DFT results

Sc6BS5 (C2/m, monoclinic) | r²SCAN | states at the Fermi level per eV per atom of its element (Sc 3d) 0.66 | states at the Fermi level per eV per atom of its element (B 2p) 0.089 | states at the Fermi level per eV per atom of its element (S 3p) 0.053
Y6Au2S (P21/c) | r²SCAN | states at the Fermi level per eV per atom of its element (Y 4d) 0.88 | states at the Fermi level per eV per atom of its element (Au 5d) 0.061 | states at the Fermi level per eV per atom of its element (S 3p) 0.036
ordered Mg1.5Hg0.5Pt (P4/mmm, tetragonal) | r²SCAN | states at the Fermi level per eV per atom of its element (Pt 5d) 0.15 | states at the Fermi level per eV per atom of its element (Hg 5d) 0.011
ordered Ta0.5Nb0.5Mn (P4/mmm, tetragonal) | r²SCAN | states at the Fermi level per eV per atom of its element (Ta 5d) 0.14 | states at the Fermi level per eV per atom of its element (Nb 4d) 0.16 | states at the Fermi level per eV per atom of its element (Mn 3d) 0.24
Ga2TaZr2 (P4/mbm, tetragonal) | r²SCAN | states at the Fermi level per eV per atom of its element (Zr 4d) 0.77 | states at the Fermi level per eV per atom of its element (Ta 5d) 1.39 | states at the Fermi level per eV per atom of its element (Ga 4s) 0.005 | states at the Fermi level per eV per atom of its element (Ga 4p) 0.14
NiPt3 (Pnma) | r²SCAN | states at the Fermi level per eV per atom of its element (Ni 3d) 1.04 | states at the Fermi level per eV per atom of its element (Pt 5d) 0.83
CuSiP2 (I-42d) | r²SCAN | states at the Fermi level per eV per atom of its element (Cu 3d) 0.49 | states at the Fermi level per eV per atom of its element (Si 3p) 0.12 | states at the Fermi level per eV per atom of its element (P 3p) 0.76
Ta5VW2 (I4/mmm) | r²SCAN | states at the Fermi level per eV per atom of its element (Ta 5d) 0.76 | states at the Fermi level per eV per atom of its element (V 3d) 1.07 | states at the Fermi level per eV per atom of its element (W 5d) 0.88
NiMgLa (P-62m, hexagonal) | r²SCAN | states at the Fermi level per eV per atom of its element (La 5d) 1.13 | states at the Fermi level per eV per atom of its element (La 4f) 0.13 | states at the Fermi level per eV per atom of its element (Ni 3d) 0.37
LaCu2In2 (I4/mmm) | r²SCAN | states at the Fermi level per eV per atom of its element (La 5d) 0.97 | states at the Fermi level per eV per atom of its element (La 4f) 0.085 | states at the Fermi level per eV per atom of its element (Cu 3d) 0.12 | states at the Fermi level per eV per atom of its element (In 5s) 0.037 | states at the Fermi level per eV per atom of its element (In 5p) 0.49
Cu3SeS2 (Cmcm, orthorhombic) | r²SCAN | states at the Fermi level per eV per atom of its element (Cu 3d) 0.23 | states at the Fermi level per eV per atom of its element (Se 4p) 0.32 | states at the Fermi level per eV per atom of its element (S 3p) 0.28
SnAg3 (Pm-3m, cubic) | r²SCAN | states at the Fermi level per eV per atom of its element (Ag 4d) 0.052 | states at the Fermi level per eV per atom of its element (Sn 5s) 0.086 | states at the Fermi level per eV per atom of its element (Sn 5p) 0.60
Al4GaIrSc (P4/mmm, tetragonal) | r²SCAN | states at the Fermi level per eV per atom of its element (Sc 3d) 0.55 | states at the Fermi level per eV per atom of its element (Ir 5d) 0.24 | states at the Fermi level per eV per atom of its element (Ga 4s) 0.010 | states at the Fermi level per eV per atom of its element (Ga 4p) 0.17 | states at the Fermi level per eV per atom of its element (Al 3p) 0.15
Pd3IrY4 (P4/mmm, tetragonal) | r²SCAN | states at the Fermi level per eV per atom of its element (Y 4d) 0.53 | states at the Fermi level per eV per atom of its element (Ir 5d) 0.75 | states at the Fermi level per eV per atom of its element (Pd 4d) 0.15
Mn3SrGe2 (P6_3/mmc, hexagonal) | r²SCAN | states at the Fermi level per eV per atom of its element (Sr 4d) 0.28 | states at the Fermi level per eV per atom of its element (Mn 3d) 0.34 | states at the Fermi level per eV per atom of its element (Ge 4s) 0.011 | states at the Fermi level per eV per atom of its element (Ge 4p) 0.23
TaPd12Sn3 (P4/mmm) | r²SCAN | states at the Fermi level per eV per atom of its element (Ta 5d) 0.23 | states at the Fermi level per eV per atom of its element (Pd 4d) 0.10 | states at the Fermi level per eV per atom of its element (Sn 5s) 0.005 | states at the Fermi level per eV per atom of its element (Sn 5p) 0.27